- COS (space group No. 160), under 1 GPa pressure: DFT-LDA computed E_g^dir 4.258 eV
- La2W2C3 (space group No. 12): vdW-DF2 computed band-gap energy 0.00 eV
- As2O5 (space group No. 194): HSE06+D3 computed E_g^dir 3.213 eV, m_h* (harmonic average over directions) 1.787 m_0
- NaHg2GaS4 (space group No. 121), lattice parameters set to AgHg2GaS4 values: vdW-DF3-opt2 computed E_g^dir 0.792 eV
- Cr3MnO8 (space group Cm): r2SCAN meta-GGA largest local magnetic moment (spin contribution) 2.703 μ_B
- Ag3Sn (space group P63/mmc), +0.8% biaxial strain in the (10-10) plane: r2SCAN meta-GGA lattice parameter c 4.822 Å, D_calc 9.673 g/cc, avg. NN distance r_NN 2.956 Å, shortest bond length from Sn to its first coordination sphere 2.989 Å, distance from Sn to its farthest first-shell neighbor 3.043 Å, lattice strain Δd/d_0 of the (10-10) planes -1.012 % [expt.: unstrained Ag3Sn (Cu3Ti type (oP8), Pmmn): density = 9.93 g/cm³]
- Au2Sn3 (space group No. 194): WC mean density of states in a window of roughly ±0.2 eV centred on E_F 0.441 states/eV per atom
- MnCd2Bi3S6 (space group No. 12): HSE06 hybrid DFT (remark: not the ground state) computed band-gap energy 0.00 eV
- K2TeBrCl5 (space group No. 107), +1.2% uniaxial deformation along [100]: r2SCAN meta-GGA cell volume per atom 30.4 Å^3/atom
- Ge3Si6C (space group No. 160): HLE17 mean density of states in a window of roughly ±0.2 eV centred on E_F 0.037 states/eV per atom
- Ni4Rh5Cu (space group No. 123): MACE-MPA-0 (machine-learned potential) bulk elastic modulus 201 GPa
- Y3Pt4As4 (space group No. 71): optB88-vdW (remark: doubtful: it includes the strain energy of another functional's geometry) heat of formation -0.93 eV atom⁻¹
- MgTiIrGa (space group No. 216): SCAN (remark: doubtful) conduction-band effective mass 1.33 m_0
- Ba4Sn3O10 (space group No. 139): SOGGA11 (remark: doubtful: it includes the strain energy of another functional's geometry) heat of formation -1.88 eV atom⁻¹
- PbMgLa2O5 (space group Immm), on the lattice of BaMgLa2O5: r2SCAN meta-GGA conduction-band effective mass 0.47 m_0
- CoNi4Al5 (space group P3m1), -3.6% biaxial strain in the (0001) plane: EAM (force field) (remark: doubtful: it relaxed to a cell whose proportions differ from the given one's by over 8%) strain energy 15.98 meV/atom, half-trace of the in-plane stress tensor (compression negative) -5.825 GPa
- C16H22Br6F2N2Sn (space group P-1): rVV10 heat of formation -0.38 eV atom⁻¹
- α-Ta5Si3 (space group I4/mcm): LDA (VWN) mean density of states in a window of roughly ±0.4 eV centred on E_F 0.520 states/eV per atom
- orthorhombic perovskite SrZrO3 (space group No. 62), ε = +2.4% along [100], all other strain components zero: HSE06 hybrid DFT avg. NN distance r_NN 2.190 Å, shortest bond length from O to its first coordination sphere 2.094 Å, distance from O to its farthest first-shell neighbor 2.122 Å
- TlGaSeTe (space group No. 187), -3% (0001) biaxial strain: r2SCAN+D3(BJ) cell volume per atom 29.3 Å^3/atom
- ordered HgSe0.6Te0.4 (space group No. 44): r2SCAN meta-GGA distance from Hg to its farthest first-shell neighbor 2.862 Å
- Cs2TlAlCl6 (space group No. 225), -1.5% (111) biaxial strain: r2SCAN meta-GGA (remark: doubtful) conduction-band effective mass 0.43 m_0
- ordered Zn0.75Hg0.25Se (space group No. 8): HSE06 hybrid DFT cell volume per atom 24.7 Å^3/atom
- Y6WO12 (space group R-3), at 8 GPa: DFT (PBEsol) computed E_g^dir 3.029 eV